We ran VASP (PBE) on Pd/Rh(100) (T = 410 K, F = 0.2 ML/s) and found that its terrace diffusion barrier is 0.694 eV, its step-descent barrier is 0.729 eV, its log10 of the island density in cm⁻² is 12.59, its uncoated seed fraction at a nominal thickness of 1 ML is 19.8 % and its share of atoms swapped into the seed layer is 0.0 %. When GaP doped to 10^18.5 cm⁻³ with magnesium, grown at 1000 °C in 10^−2 bar of hydrogen with the anion chemical potential a fraction 0.2 of the way from the anion-poor to the anion-rich limit, and subsequently annealed at 500 °C is calculated with VASP (PBEsol with hybrid band edges), the log10 of the p-type carrier density in 1/cm³ is 18.23, the log₁₀ of the solubility C_sol in cm⁻³ is 18.20 and the supersaturation of the dopant is 0.106 eV. We ran DFT (PBE) on CeRh2Si2 (I4/mmm) and found that its V/N is 16.9 Å³ per atom. When Mg(BF4)2 (P-3m1) is calculated with r2SCAN meta-GGA, the net spin moment is 0.00 μB per atom. We ran r2SCAN meta-GGA on LuCoGe3 (Cmmm) and found that its enthalpy of formation is -0.43 eV atom⁻¹. When +1.5% strained Os(0001) at 100 Pa and 75 °C is calculated with VASP (RPBE) (remark: counted from water less hydrogen), the ΔE_O is -0.03 eV. When YMgNi (P-62m) is calculated with r2SCAN meta-GGA, the computed E_g is 0.00 eV. We ran DFT (PBE) on a dimerized surface with H–Si–Si(O)(O)–OCH3 units at −0.5 percent applied strain and found that its sum of the strain and steric energies is 0.72 eV per dimer and its ionization energy (IE) is 3.96 eV.